formula	case	method	remark	electric quadrupole coupling constant C_Q of the O-17 nucleus [MHz]
amorphous In-Ga-Zn oxide (In:Ga:Zn = 1:1:4)	O atom (bonded to 4 Zn; 3.34 Å from the defect) at interstitial H (charge -1; as a hydroxyl; nearest metals Zn at 2.2 Å, Zn at 2.4 Å, Zn at 2.4 Å, Ga at 2.6 Å and In at 2.9 Å)	HSE06 on r2SCAN geometries	such values missed their lab check; a learned potential made the glass; it may ionize in a larger cell; metals trap two of the electrons, and in HSE06 such forms are almost never as stable as charge +1	-1.30
amorphous Ga2O3	O atom (bonded to 3 Ga; to 4 Ga without the defect; 2.17 Å from the defect) at an O vacancy (charge 0; the missing O was bonded to 3 Ga; nearest metals Ga at 1.5 Å, Ga at 1.6 Å, Ga at 2.2 Å, Ga at 3.4 Å and Ga at 3.5 Å)	HSE06 on r2SCAN geometries	such values missed their lab check; a learned potential made the glass	5.51
a-In-Ga-O (cation ratio In:Ga = 3:1)	O atom (bonded to 3 In and 1 Ga; to 2 In and 1 Ga without the defect; 2.71 Å from the defect) at interstitial H (charge -1; as H on metal; nearest metals Ga at 1.5 Å, In at 2.3 Å, In at 2.5 Å, In at 3.3 Å and Ga at 3.4 Å)	LAK on r2SCAN geometries	such values missed their lab check; a learned potential made the glass; usually not the lowest form at this charge; includes a lasting rearrangement of the glass	3.28
amorphous In-Ga-Zn-O (In:Ga:Zn = 2:1:3)	O atom (bonded to 2 In, 1 Ga and 1 Zn; 2.81 Å from the defect) at an O vacancy holding one H (charge -1; as H on metal; the missing O was bonded to 1 In, 2 Ga and 1 Zn; nearest metals Ga at 1.3 Å, In at 1.7 Å, Zn at 2.7 Å, Ga at 3.1 Å and Zn at 3.3 Å)	LAK on r2SCAN geometries	such values missed their lab check; a learned potential made the glass; metals trap two of the electrons, and in HSE06 such forms are almost never as stable as charge +1	2.40
amorphous In-Ga-Zn-O (In:Ga:Zn = 1:2:1)	O atom (bonded to 2 Ga and 1 Zn; 3.36 Å from the defect) at an O vacancy holding one H (charge +1; as H on metal; the missing O was bonded to 1 Ga and 3 Zn; nearest metals Zn at 1.7 Å, Zn at 1.9 Å, Zn at 2.1 Å, Ga at 2.7 Å and In at 3.5 Å)	LAK on r2SCAN geometries	such values missed their lab check; a learned potential made the glass	4.88
amorphous In-Ga-Zn-O (In:Ga:Zn = 4:2:3)	O atom (bonded to 1 In and 2 Ga at 1.83 to 2.15 Å), pristine, quenched model 1	LAK on r2SCAN geometries	such values missed their lab check; a learned potential made the glass	-2.80
a-InGaZnO4 cooled at a rate of 270 × 10¹² K/s	O atom (bonded to 1 In, 1 Ga and 2 Zn at 1.91 to 2.19 Å), pristine, quenched model 2	LAK on r2SCAN geometries	such values missed their lab check; a learned potential made the glass	-2.27
amorphous In-Ga-Zn oxide (In:Ga:Zn = 2:1:1)	O atom (bonded to 1 In, 1 Ga and 1 Zn; 3.97 Å from the defect) at an O vacancy holding one H (charge +1; as H on metal; the missing O was bonded to 1 Ga and 2 Zn; nearest metals Ga at 1.9 Å, Zn at 2.0 Å, Zn at 2.8 Å, Zn at 3.0 Å and Zn at 3.3 Å)	HSE06 on r2SCAN geometries	such values missed their lab check; a learned potential made the glass	5.27
a-Ga-Zn-O (cation ratio Ga:Zn = 2:1)	O atom (bonded to 2 Ga and 1 Zn; 3.21 Å from the defect) at an O vacancy (charge 0; the missing O was bonded to 3 Ga; nearest metals Ga at 1.4 Å, Ga at 1.6 Å, Ga at 2.3 Å, Ga at 3.4 Å and Zn at 3.4 Å)	HSE06 on r2SCAN geometries	such values missed their lab check; a learned potential made the glass	5.96
a-In-Ga-O (cation ratio In:Ga = 2:1)	O atom (bonded to 4 In; 2.94 Å from the defect) at an O vacancy holding two H (charge +2; as one H on metal and a hydroxyl; the missing O was bonded to 4 In; nearest metals In at 2.1 Å, In at 2.2 Å, In at 2.3 Å, In at 2.6 Å and In at 3.6 Å)	HSE06 on r2SCAN geometries	such values missed their lab check; a learned potential made the glass; the sign means little, as η is near 1	-1.83
amorphous In-Ga-Zn oxide (In:Ga:Zn = 1:1:2)	O atom (bonded to 1 In and 2 Ga at 1.84 to 2.05 Å), defect-free, quenched sample 1	HSE06 on r2SCAN geometries	such values missed their lab check; a learned potential made the glass	6.06
amorphous In-Ga-Zn oxide (In:Ga:Zn = 3:1:1)	O atom (bonded to 3 In; to 4 In without the defect; 2.57 Å from the defect) at an O vacancy holding two H (charge +2; as one H on metal and a hydroxyl; the missing O was bonded to 3 In; nearest metals In at 1.8 Å, In at 2.5 Å, In at 2.7 Å, Zn at 3.3 Å and In at 3.5 Å)	HSE06 on r2SCAN geometries	such values missed their lab check; a learned potential made the glass	3.34